DFT results

| compound | space group | system | theory | remark | surface energy γ [J m-2] |
|---|---|---|---|---|---|
| Bi2NiZr4 | No. 140 | (101) slab, 4.6 Å thick layer | GGA-PBEsol | - | 1.41 |
| OsThSi3 | No. 107 | (100) slab, 8.4 Å thick layer | r²SCAN | - | 1.60 |
| SnPd6Te2 | No. 107 | (100) slab, 6.0 Å thick layer | HSE12s | doubtful: it includes the strain energy of another functional's geometry | 0.87 |
| Pt6Co7 | No. 166 | (10-11) slab, 8.1 Å thick layer | MACE-MPA-0 (machine-learned potential) | - | 1.90 |